Task: estimate the LAK + Boltzmann transport with a constant mean free path result for L10 PdZn in P4/mmm (at the r2SCAN equilibrium geometry) (remark: not checked against measurements).
Answer: transverse orbital magnetoresistance Δρ/ρ at Bλ = 100 T nm (averaged over three axes) 0.69 %, transverse orbital magnetoresistance Δρ/ρ at Bλ = 1000 T nm (averaged over three axes) 20 %, orbital magnetoresistance with field parallel to current (average of three axes, B times mean free path = 100 T nm) 0.12 % and orbital magnetoresistance with field parallel to current (average of three axes, B times mean free path = 1000 T nm) 2.9 %

Task: estimate the r2SCAN meta-GGA result for a pair made of germanium substituting for silicon and carbon substituting for oxygen in low quartz (silica) (charge 0, C1 symmetry, atom: the defect's C, with 1 Si and 1 Ge as neighbours).
Answer: largest wavenumber from the one-atom partial Hessian (rest of the lattice frozen) 967 1/cm, single-atom vibrational frequency along the axis of intermediate stiffness with all other atoms frozen 454 1/cm and Einstein wavenumber along the softest principal axis (all other atoms fixed) 284 1/cm

Q: What does optB88-vdW//rev-vdW-DF2 give for HF adsorbed on Mo(110) with an C precoverage of 11.6 nm⁻² (A = 1.12 nm²) (remark: the same calculation in rev-vdW-DF2 missed its lab check on clean surfaces; the surface itself rearranges; the layer rearranges into a lower form than its reference; an adsorbed state may be short-lived; the search may have missed a lower arrangement of the layer; may include a further rebuilding of the surface)?
A: The chemisorption or physisorption energy (negative if bound) is -0.55 eV and the adsorption energy relative to that on the clean surface (positive = destabilized) is -0.23 eV.

Q: What does r2SCAN+rVV10//rev-vdW-DF2 give for the reaction MoOCl3* → MoOCl2* + Cl* on Si-terminated tetragonal MoSi2(112) (remark: this method puts whole depositions too far uphill)?
A: The reaction energy with each species adsorbed separately is -1.12 eV.

Task: estimate the r2SCAN with HSE06 band edges result for nickel substituting for carbon in 4H-silicon carbide (Wyckoff 2a site with 4 Si neighbours, mean distance 1.89 Å, chemical potentials set to the elemental phases) (remark: not checked against measurements).
Answer: formation energy (EF = Eg/2) 4.73 eV and stable charge state q at midgap EF 1 e

Q: What does HSE06 + Boltzmann transport with a constant mean free path give for Ag2AlSc in Fm-3m (at the r2SCAN equilibrium geometry) (remark: the same calculation in r2SCAN missed its lab check)?
A: The ordinary low-field Hall coefficient RH at 295 K (negative for electrons) is 3.15 ×10⁻¹⁰ m³/C.

Q: What does r2SCAN+rVV10 give for polar orthorhombic (Pca2_1) HfO2, Mo on 6.25% of cation sites, compensating cation vacancies on 3.12% of cation sites (cell relaxed to zero stress, single Hf29Mo2O64 SQS, lowest-energy polarization inversion path found with no imposed uniformity, 32 f.u.) (remark: the saddle is unconfirmed)?
A: The transition-state volume per cation is 33.22 Å³ and the calculated energy band gap (at the transition state) is 2.46 eV.

Task: estimate the HSE06 on r2SCAN geometries result for ZnO (P63mc) with Hf on 2.08% of the Zn sites (8.8×10²⁰ cm⁻³) (periodic array of neutral dopants, at the undoped r2SCAN lattice, no spin-orbit coupling) (remark: this method missed its lab check).
Answer: Burstein–Moss shift ΔEBM (undoped host, rigid bands, same electron concentration) 1.632 eV, optical effective mass m*_opt from rigidly filling the undoped host's conduction band with as many electrons 0.494 m_e and unscreened plasma frequency ħω_p (rigid-band model of the undoped host, same electron density) 2.22 eV

Q: What does rev-vdW-DF2//r2SCAN+rVV10 give for the reaction [C2H3O2]* + Hf(OtBu)4 → OtBu* + [C2H3O2]Hf(OtBu)3 (Hf(OtBu)4 = tetrakis(tert-butoxo)hafnium) at a full inhibitor layer of acetic acid (bound by AcOH + NH2* → C2H3O2* + NH3; 4.3 per nm²), less one molecule per cell, on amorphous Si3N4 with surface densities of 4.3 NH2 and 4.3 NH per nm² (supercell area of 1.16 nm²) (remark: not checked against measurements; an unconfirmed saddle; crowded by its periodic images; its edge-sharing tetrahedra may be unusually reactive; one patch of a glass that a learned potential made; the slab has a lower form)?
A: The ETS − EIS, with the adsorbed state as initial state (IS) is 3.23 eV.

Task: estimate the r2SCAN meta-GGA result for tungsten substituting for gallium in indium gallium zinc oxide in R3m (ordered host, defect in charge state +3).
Answer: smallest eigenvalue of the on-site force-constant matrix of W 39.8 eV/Å², W self-force constant in the principal direction of intermediate stiffness 56.1 eV/Å² and W self-force constant along the stiffest principal axis 56.1 eV/Å²

Task: estimate the r2SCAN+rVV10 result for 2-atom Ir cluster on the Cu(100) surface (unreacted adsorbed state) (remark: this method missed its lab check).
Answer: energy of the heaped or upright form less the flat-lying form 2.45 eV

Task: estimate the PBEsol on HSE06 geometries result for an interstitial nitrogen atom in ordered Hf0.5Zr0.5O2 in Pc (polar orthorhombic phase, Hf and Zr in alternate (001) planes, charge 0, spin 1/2, about C1 symmetry, nucleus: O with 2 Zr at 2.01 to 2.22 Å and 1 Hf at 2.14 Å, 2.53 Å from the atom with the most spin).
Answer: ¹⁷O isotropic hyperfine coupling constant -8.01 MHz, ¹⁷O anisotropic hfi parameter (A∥ − a)/2 -5.59 MHz and site spin magnetisation (Voronoi-cell integration) 0.035 electrons